First-principles data

r2SCAN gives monoclinic Sr23SnNb4O32 (Cm, monoclinic) (spin-unpolarized) a density ρ of 4.77 g cm⁻³ and an E_coh per atom of 5.63 eV atom⁻¹. r²SCANh gives Cu8Ga7VO16 (C2/m) a density ρ of 6.21 g cm⁻³ and a decomposition energy (negative if stable) of 6 meV atom⁻¹. r²SCAN+rVV10 predicts that tetragonal BaCu2O2 (I41/amd, tetragonal) has a density ρ of 6.08 g cm⁻³, a decomposition energy (negative if stable) of 7 meV atom⁻¹ and an E_coh per atom of 4.76 eV atom⁻¹. r2SCAN gives hexagonal ScRh3Si2 (P6/mmm, hexagonal) a density ρ of 7.42 g cm⁻³, a decomposition energy (negative if stable) of 111 meV atom⁻¹, an E_coh per atom of 5.89 eV atom⁻¹ and a total DOS at the Fermi energy of 0.28 per eV per atom. r2SCAN predicts that orthorhombic Sr2CuO3 (Immm, orthorhombic) has a density ρ of 5.48 g cm⁻³, a decomposition energy (negative if stable) of -32 meV atom⁻¹ and an E_coh per atom of 4.99 eV atom⁻¹. r2SCAN predicts that monoclinic Au2Ga2TeS3 (C2, monoclinic) has a density ρ of 6.71 g cm⁻³, a decomposition energy (negative if stable) of 147 meV atom⁻¹ and an E_coh per atom of 3.35 eV atom⁻¹. r2SCAN predicts that cubic ScCl (Fm-3m, cubic) (spin-unpolarized) has a density ρ of 3.76 g cm⁻³, an E_coh per atom of 3.72 eV atom⁻¹ and a total DOS at the Fermi energy of 0.764 per eV per atom. rev-vdW-DF2 predicts that monoclinic HfZr7Mo16O64 (C2/m, monoclinic) has a density ρ of 4.01 g cm⁻³ and a decomposition energy (negative if stable) of 13 meV atom⁻¹. r2SCAN gives Ba6HfO8 (Fm-3m) a density ρ of 6.02 g cm⁻³, a decomposition energy (negative if stable) of 67 meV atom⁻¹ and an E_coh per atom of 5.76 eV atom⁻¹. r²SCAN+rVV10 predicts that orthorhombic Ag2GeTeS2 (Cmc21, orthorhombic) has a density ρ of 5.37 g cm⁻³, a decomposition energy (negative if stable) of 46 meV atom⁻¹ and an E_coh per atom of 3.37 eV atom⁻¹. r2SCAN predicts that monoclinic AgAsO3 (C2/c, monoclinic) has a density ρ of 5.36 g cm⁻³, a decomposition energy (negative if stable) of 39 meV atom⁻¹ and an E_coh per atom of 3.80 eV atom⁻¹. r²SCAN+rVV10 predicts that Sr5Sb2O2 (Ima2) has a density ρ of 4.50 g cm⁻³, a decomposition energy (negative if stable) of 68 meV atom⁻¹ and an E_coh per atom of 4.36 eV atom⁻¹. r2SCAN predicts that tetragonal Fe4Zn5 (I4/mmm, tetragonal) has a density ρ of 7.92 g cm⁻³, a decomposition energy (negative if stable) of 13 meV atom⁻¹, an E_coh per atom of 2.90 eV atom⁻¹ and a total DOS at the Fermi energy of 0.40 per eV per atom. PBE0 predicts that cubic CuIn7Si4F24 (P-43m, cubic) has a density ρ of 3.89 g cm⁻³ and a decomposition energy (negative if stable) of 66 meV atom⁻¹. r²SCAN+rVV10 gives orthorhombic Rb2CuTaSe4 (Fddd, orthorhombic) a density ρ of 5.02 g cm⁻³, a decomposition energy (negative if stable) of -11 meV atom⁻¹ and an E_coh per atom of 4.23 eV atom⁻¹. r2SCAN predicts that monoclinic BaGa4O7 (C2/c, monoclinic) has a density ρ of 4.87 g cm⁻³, a decomposition energy (negative if stable) of 23 meV atom⁻¹ and an E_coh per atom of 5.07 eV atom⁻¹.